DFT results

Crystal; System; Theory; Remark; Net Mo growth per cycle (100 °C) [atoms/nm²]; Net Mo growth per cycle (200 °C) [atoms/nm²]; Net Mo growth per cycle (300 °C) [atoms/nm²]
thermal ALD of Mo on Mo(110) from Mo(acac)3, then O3; doses: 10 Pa for 2 s then 100 Pa for 10 s, with 5 s purges, acac: acetylacetonate; a mean-field microkinetic model on rev-vdW-DF2 (worse than guessing on published processes); "this model missed its lab check; the precursor already loosens a ligand as it lands; the model has no sink for the precursor's carbon, so any that stays limits growth; saturation is unsure, as dense layers rebuild the surface; no growth of Mo, with solid MoO2 favoured; that may be false, as this functional puts deposition too far uphill"; 0.00; 0.00; 0.00